Within r2SCAN+rVV10, the (001) surface of AgIn$_{3}$Sb$_{2}$Te$_{2}$ [P$\bar{4}$m2, No. 115] is found to have a surface energy per unit area of 0.29 J/m^2.
Within DFT-r2SCAN, the (111) surface of ordered Hf$_{0.5}$Zr$_{0.5}$O$_{2}$ [P2$_{1}$, No. 4] (remark: may be polar) is found to have a surface energy per unit area of 1.59 J/m^2.
The (105) surface of Y$_{3}$As$_{2}$S [Immm, No. 71] was studied in r2SCAN+rVV10, where its surface energy per unit area equals 1.10 J/m^2.
Within DFT-r2SCAN, the (112) surface of MgRu4Si3 [P4/mmm] is found to have a surface energy per unit area of 2.03 J/m^2.
Within r2SCAN+rVV10, the (110) surface of NaZn$_{2}$GaTe$_{4}$ [I$\bar{4}$2m, No. 121] is found to have a surface energy per unit area of 0.35 J/m^2.
Within r2SCAN+U, the (201) surface of olivine Mg$_{2}$GeO$_{4}$ is found to have a surface energy per unit area of 1.42 J/m^2.
Within r2SCAN+rVV10, the (10$\bar{1}$) surface of Sc$_{2}$GeO$_{5}$ [C2/c, No. 15] is found to have a surface energy per unit area of 1.11 J/m^2.
Within DFT-r2SCAN, the (105) surface of Mo$_{5}$SiB$_{2}$ [I4/mcm, No. 140] is found to have a surface energy per unit area of 3.12 J/m^2.
Within DFT-r2SCAN, the (100) surface of ZrCu5 [F-43m] is found to have a surface energy per unit area of 1.78 J/m^2.
The (100) surface of CaLa$_{2}$Te$_{4}$ [I$\bar{4}$2d, No. 122] was studied in r2SCAN+rVV10, where its surface energy per unit area equals 0.66 J/m^2.
The (11$\bar{1}$) surface of Ti$_{4}$CN [P2$_{1}$/c, No. 14] was studied in DFT-r2SCAN, where its surface energy per unit area equals 2.64 J/m^2.
Within r2SCAN+rVV10, the (100) surface of Li$_{2}$MgTiO$_{4}$ [I$\bar{4}$m2, No. 119] is found to have a surface energy per unit area of 0.94 J/m^2.
The (100) surface of TiTcB$_{2}$ [Pnma, No. 62] was studied in DFT-r2SCAN, where its surface energy per unit area equals 2.99 J/m^2.
The (10$\bar{1}$1) surface of ordered Hf$_{0.5}$Zr$_{0.5}$ [P$\bar{6}$m2, No. 187] was studied in DFT-r2SCAN, where its surface energy per unit area equals 1.85 J/m^2.
Within r2SCAN+rVV10, the (21-30) surface of Sm3WO6Cl3 [P63/m] (remark: perhaps lowered by a distortion) is found to have a surface energy per unit area of 0.82 J/m^2.
Within DFT-r2SCAN, the (114) surface of Pt$_{2}$Sn [I4/mmm, No. 139] is found to have a surface energy per unit area of 1.03 J/m^2.
Within DFT-r2SCAN, the (02$\bar{2}$1) surface of Ga$_{3}$O$_{3}$N [R$\bar{3}$m, No. 166] is found to have a surface energy per unit area of 1.66 J/m^2.
The (103) surface of ordered MgSn$_{0.5}$Si$_{0.5}$P$_{2}$ [I$\bar{4}$, No. 82] was studied in DFT-r2SCAN, where its surface energy per unit area equals 0.94 J/m^2.
Within DFT-r2SCAN, the (111) surface of Ag$_{8}$SiS$_{6}$ [Pna2$_{1}$, No. 33] is found to have a surface energy per unit area of 0.39 J/m^2.
The (111) surface of CaGa$_{5}$O$_{8}$ [F$\bar{4}$3m, No. 216] was studied in DFT-r2SCAN, where its surface energy per unit area equals 0.22 J/m^2.
Within DFT-r2SCAN, the (321) surface of Mo2Si [I4/mcm] is found to have a surface energy per unit area of 2.68 J/m^2.
Within DFT-r2SCAN, the (001) surface of Zn2Sn2Sb3P [C2] (remark: may be polar) is found to have a surface energy per unit area of 0.57 J/m^2.
The (01$\bar{1}$5) surface of Hf$_{2}$AuAl$_{3}$ [R$\bar{3}$m, No. 166] was studied in r2SCAN+rVV10, where its surface energy per unit area equals 2.13 J/m^2.
The (31$\bar{1}$) surface of ordered CdSnSb$_{1.5}$P$_{0.5}$ [C2, No. 5] was studied in DFT-r2SCAN, where its surface energy per unit area equals 0.44 J/m^2.
The (011) surface of Y$_{6}$Pt$_{2}$C [P2$_{1}$/c, No. 14] was studied in DFT-r2SCAN, where its surface energy per unit area equals 1.11 J/m^2.
The (10$\bar{1}$0) surface of Sr(OH)Cl [P6$_{3}$mc, No. 186] was studied in r2SCAN+rVV10, where its surface energy per unit area equals 0.51 J/m^2.
The (10-1) surface of Fe8Co3 [C2/m] was studied in DFT-r2SCAN, where its surface energy per unit area equals 2.77 J/m^2.
Within r2SCAN+rVV10, the (001) surface of Tl$_{2}$Cu$_{2}$SnTe$_{4}$ [Ibam, No. 72] is found to have a surface energy per unit area of 0.43 J/m^2.
Within r2SCAN+rVV10, the (10$\bar{1}$) surface of Ni$_{2}$MnTe$_{3}$ [P2$_{1}$/m, No. 11] is found to have a surface energy per unit area of 0.22 J/m^2.
Within DFT-r2SCAN, the (310) surface of Ta$_{3}$Al [Pm$\bar{3}$n, No. 223] is found to have a surface energy per unit area of 2.48 J/m^2.
The (211) surface of BaNi$_{2}$F$_{6}$ [Pnma, No. 62] was studied in r2SCAN+U, where its surface energy per unit area equals 0.64 J/m^2.
The (101) surface of AgCuHgSiTe4 [I-4] was studied in DFT-r2SCAN, where its surface energy per unit area equals 0.28 J/m^2.